When a monoclinic Ga2O3 (100)/monoclinic Li3TaO4 (001) junction is calculated with r2SCAN+rVV10 with HSE06 band edges, the E_v(Ga2O3) - E_v(Li3TaO4) is 0.05 eV and the E_c(Ga2O3) - E_c(Li3TaO4) is -1.94 eV. When rhombohedral Bi (01-12) deposited on M-GdNbO4 (110) is calculated with r2SCAN+rVV10, the minimum atom–atom distance between film and substrate is 2.64 Å and the interface dipole potential step ΔV is 0.63 eV. When the interface between YPt2 and AlGaN2 (000-1) is calculated with r2SCAN with HSE06 band edges (remark: this method failed its lab check), the barrier height Φ_Bn is 0.84 eV and the barrier height Φ_Bp is 3.34 eV. When a tetragonal CdSiAs2 (101)/tetragonal AgGaSe2 (101) junction, fit 2 is calculated with r2SCAN+rVV10 with HSE06 band edges (remark: this method missed its lab check), the E_v(CdSiAs2) - E_v(AgGaSe2) is 0.79 eV and the E_c(CdSiAs2) - E_c(AgGaSe2) is 0.85 eV. We ran r2SCAN with hybrid band edges on amorphous MgSiO3/GaN (remark: a learned potential made the glass) and found that its valence-band offset ΔE_v (barrier for holes) is 1.794 eV. When MgCu2-type HfMo2 (100) deposited on pyrochlore Gd2Ti2O7 (100) is calculated with r2SCAN+rVV10 (remark: this method failed a lab check: work of separation), the ideal work of separation (W_sep) is 2.07 J/m2. We ran r2SCAN+rVV10 on CsCl-type YAg (100) deposited on tetragonal AlGaAs2 (001) [zincblende (100)] and found that its minimum atom–atom distance between film and substrate is 2.77 Å and its interface dipole potential step ΔV is -0.71 eV. We ran r2SCAN+rVV10 on Rh (111) bonded to HfO2 (110) (polar orthorhombic hafnia type) (remark: this method failed a lab check: a work of adhesion's change between two substrates) and found that its separation work is 1.86 J/m2, its work of adhesion W_ad (at most 2γ_metal) is 1.86 J/m2 and its wetting angle is 108 °. We ran r2SCAN+rVV10 on rhombohedral InSe (0001) deposited on trigonal MgO2H2 (0001) and found that its ideal work of separation (W_sep) is 0.21 J/m2, its minimum atom–atom distance between film and substrate is 2.49 Å and its interface dipole potential step ΔV is 0.20 eV. We ran HSE06 with spin–orbit coupling on an AlGaN (18.75% Al)/AlGaN (50% Al) heterostructure, (0001) orientation, at the in-plane lattice constant of GaN (remark: this method failed a lab check: barrier for holes) and found that its E_v(Al0.1875Ga0.8125N) - E_v(Al0.5Ga0.5N) is 0.186 eV. We ran r2SCAN+rVV10 on β-ThCl4 (001) deposited on P-AuBr (001) and found that its ideal work of separation (W_sep) is 0.19 J/m2, its minimum atom–atom distance between film and substrate is 3.34 Å and its interface dipole potential step ΔV is 0.71 eV. We ran r2SCAN+rVV10 on cubic Ge (111) deposited on hexagonal InN (10-10) and found that its ideal work of separation (W_sep) is 2.06 J/m2, its minimum atom–atom distance between film and substrate is 1.95 Å and its interface dipole potential step ΔV is 0.86 eV. When the interface between Ta2AlC and GaN (000-1) is calculated with r2SCAN, the areal energy density of the interface is -0.94 J/m2. When cubic TiRu (100) deposited on rhombohedral LiNbO3 (11-20) is calculated with r2SCAN+rVV10 (remark: this method failed a lab check: work of separation), the ideal work of separation (W_sep) is 3.03 J/m2. We ran r2SCAN with HSE06 band edges on the interface between ScSi and In2AsP (001) (remark: this method failed a lab check: a barrier's change between two contacts on one III–V crystal; this method failed a lab check: a barrier's change between two nitrides or other such compounds on Si or Ge) and found that its barrier height Φ_Bn is -0.16 eV and its barrier height Φ_Bp is 0.91 eV. When the crystalline Ti3ZrC4–amorphous Al2O3 interface, with 7 O/nm² at the interface is calculated with r2SCAN (remark: a learned potential made the glass; this method failed its lab check), the gate electrode EWF is 4.294 eV.